Simulation summary

- YBiO3 (space group C2/m): DFT-r2SCAN electron mass 2° off the c-axis 0.49 mₑ, conduction-band effective mass along b 0.81 mₑ, electron effective mass at 2° from the normal to the bc plane 1.6 mₑ
- zinc perrhenate (space group P$\bar{3}$m1): r2SCAN+rVV10 electron effective mass in the ab plane 4.3 mₑ, electron mass parallel to the c-axis 4.0 mₑ
- CoAsP (space group P2$_{1}$/c): DFT-r2SCAN electron effective mass in a direction tilted 7 degrees from the perpendicular to the ab plane 0.72 mₑ, effective mass of electrons at an angle of 7° to the crystallographic a axis 1.2 mₑ, conduction-band effective mass along b 3.2 mₑ
- FrYS$_{2}$ (space group P6$_{3}$/mmc): r2SCAN+rVV10 electron effective mass in the ab plane 0.47 mₑ, electron mass parallel to the c-axis 0.54 mₑ
- LiFePtO$_{4}$ (space group Imma): r2SCAN+U conduction-band effective mass along b 1.7 mₑ, electron mass parallel to the c-axis 2.6 mₑ, conduction-band effective mass along a 5.0 mₑ
- K$_{2}$PaUS$_{6}$ (space group P4/mmm): r2SCAN+rVV10 electron effective mass in the ab plane 4.0 mₑ, electron mass parallel to the c-axis 5.3 mₑ
- Ba$_{8}$Cr$_{3}$N$_{8}$ (space group C2/m): DFT-r2SCAN effective electron mass at 21° to the [101] direction 1.7 mₑ, conduction-band effective mass along b 4.4 mₑ, effective electron mass at 27° to the [10$\bar{1}$] direction 17 mₑ
- NiSn(SO$_{4}$)$_{2}$ (space group C2/m): r2SCAN+U effective electron mass at 9° to the [10$\bar{1}$] direction 5.6 mₑ, conduction-band effective mass along b 13 mₑ, effective electron mass at 3° to the [101] direction 36 mₑ
- C$_{7}$H$_{6}$ClN$_{5}$ (space group P2$_{1}$/c): r2SCAN+rVV10 electron mass 6° off the c-axis 2.5 mₑ, conduction-band effective mass along b 6.6 mₑ, electron effective mass at 6° from the normal to the bc plane 7.1 mₑ
- Cu$_{2}$CdCl$_{4}$ (space group P$\bar{4}$2m): DFT-r2SCAN electron effective mass in the ab plane 0.37 mₑ, electron mass parallel to the c-axis 0.38 mₑ
- KMn(PO4)2 (space group P-1): r2SCAN+U effective electron mass at 11° to the [01$\bar{1}$] direction 0.89 mₑ, effective mass of electrons at an angle of 23° to the crystallographic a axis 1.7 mₑ, m$_{e}$* at 31° from the (010) plane normal 14 mₑ
- Li2CuHgF8 (space group C2/m): DFT-r2SCAN conduction-band effective mass along b 6.7 mₑ, effective electron mass at 10° to the [101] direction 7.4 mₑ
- Na$_{3}$LiPa$_{2}$S$_{6}$ (space group C2/m): DFT-r2SCAN effective electron mass at 2° to the [101] direction 4.7 mₑ, effective electron mass at 3° to the [10$\bar{1}$] direction 11 mₑ, conduction-band effective mass along b 13 mₑ
- RbBa$_{2}$Nb$_{3}$O$_{10}$ (space group P4/mmm): DFT-r2SCAN electron effective mass in the ab plane 0.30 mₑ
- CsVI$_{3}$ (space group P6$_{3}$/mmc): r2SCAN+U+rVV10 electron effective mass in the ab plane 3.6 mₑ, electron mass parallel to the c-axis 3.3 mₑ
- Tl$_{2}$USnTe$_{4}$ (space group P2/m): r2SCAN+rVV10 conduction-band effective mass along b 2.8 mₑ, effective electron mass at 2° to the [10$\bar{1}$] direction 6.9 mₑ
- K$_{4}$HCl$_{3}$ (space group Cmmm): r2SCAN+rVV10 electron mass parallel to the c-axis 0.68 mₑ, conduction-band effective mass along a 0.95 mₑ, conduction-band effective mass along b 1.5 mₑ
- Cs$_{3}$Na$_{3}$MnCl$_{8}$ (space group R$\bar{3}$m): r2SCAN+U+rVV10 electron effective mass in the ab plane 0.48 mₑ, electron mass parallel to the c-axis 0.52 mₑ
- MgGa2Se4 (space group P-42m): r2SCAN+rVV10 electron effective mass in the ab plane 0.19 mₑ, electron mass parallel to the c-axis 0.21 mₑ
- RbEuSb (space group P4/nmm): r2SCAN+rVV10 electron effective mass in the ab plane 1.0 mₑ, electron mass parallel to the c-axis 0.62 mₑ
- SrRhAsO$_{6}$ (space group P312): DFT-r2SCAN electron effective mass in the ab plane 9.2 mₑ
- Rb2Ce2Fe4O9 (space group Cmmm): r2SCAN+U conduction-band effective mass along a 1.3 mₑ, electron mass parallel to the c-axis 1.6 mₑ, conduction-band effective mass along b 7.0 mₑ
- Rb3MoH7 (space group Fmm2): DFT-r2SCAN conduction-band effective mass along a 1.6 mₑ, conduction-band effective mass along b 1.6 mₑ, electron mass parallel to the c-axis 5.0 mₑ
- Ca$_{2}$SnBr$_{6}$ (space group P$\bar{3}$1m): r2SCAN+rVV10 electron effective mass in the ab plane 1.2 mₑ, electron mass parallel to the c-axis 5.2 mₑ